According to SCAN, GeSn4C5 (#160) has a calculated electronic band gap of 0.0 eV.